When MnFe2CoPt2 [P4mm, No. 99] is calculated with rMS-RPBEl (remark: doubtful: it includes the strain energy of another functional's geometry), the formation energy is -0.08 eV/atom. When SrY3Au4Al4 [Pm, No. 6] is calculated with r2SCAN, the formation energy is -0.82 eV/atom. We ran r2SCAN on KZnSb [P63/mmc] and found that its formation energy is -0.51 eV/atom. When MnFe2Al3 [P4/mmm] is calculated with PET-OMat-S (machine-learned potential), the formation energy is -0.32 eV/atom. When Ag5Cu4 [P31m, No. 157] is calculated with PBEsol, the formation energy is 0.11 eV/atom. When BiAs3S6 [P21/m] is calculated with N12 (remark: doubtful: it includes the strain energy of another functional's geometry), the formation energy is -0.11 eV/atom. We ran PBEsol on Sc4SbTeSeS [P2/m] and found that its formation energy is -1.47 eV/atom. We ran PET-OMat-S (machine-learned potential) on NiCuAl2 [Fm-3m, No. 225] and found that its formation energy is -0.44 eV/atom. When ZrTiS2Se2 [P2/m] is calculated with LDA, the formation energy is -1.48 eV/atom. We ran HSE06 on IrRhNi2 [I-4m2, No. 119] (remark: doubtful: it includes the strain energy of another functional's geometry) and found that its formation energy is 0.10 eV/atom. We ran HSE06 on MnPd4CuNi3 [Fmm2, No. 42] (remark: doubtful: it includes the strain energy of another functional's geometry) and found that its formation energy is -0.27 eV/atom. We ran HSE06 on CsKCdPb [Ama2] and found that its formation energy is -0.20 eV/atom. We ran PBEsol on LaNiRuGe2 [I-4m2, No. 119] and found that its formation energy is -0.66 eV/atom. We ran r2SCAN on Sc6Rh5Ge [Immm, No. 71] and found that its formation energy is -1.00 eV/atom. We ran SevenNet-l3i5 (machine-learned potential) on YTiPd6 [Pmm2] and found that its formation energy is -0.69 eV/atom. We ran N12 on Y2ScIrGa3Ge2 [Amm2] and found that its formation energy is -0.90 eV/atom. When Na2CdBr2Cl2 [Cmmm] is calculated with PBEsol, the formation energy is -1.47 eV/atom. We ran BLYP on VB3 [C2/m, No. 12] (remark: doubtful: it includes the strain energy of another functional's geometry) and found that its formation energy is -0.41 eV/atom. We ran PBEsol on K3Ag2AuAs2 [C2/m, No. 12] and found that its formation energy is -0.38 eV/atom. When Ta4MoWO12 [C2/m, No. 12] is calculated with PBEsol (remark: doubtful), the formation energy is -2.31 eV/atom. We ran r²SCAN+rVV10 on a two-dimensional structure of Ge8S3Se3Te2 [Cm, No. 8] (1 layer) and found that its formation energy is -0.12 eV/atom. We ran vdW-DF2 on Ag2CdSnS2Se2 [Fmm2, No. 42] (remark: doubtful: it includes the strain energy of another functional's geometry) and found that its formation energy is -0.35 eV/atom. We ran HSE06 on Y2ScTi3Pt3 [Amm2, No. 38] (remark: doubtful: it includes the strain energy of another functional's geometry) and found that its formation energy is -0.93 eV/atom. When MgNi2In [P63/mmc, No. 194] is calculated with PET-OMat-S (machine-learned potential), the formation energy is -0.16 eV/atom.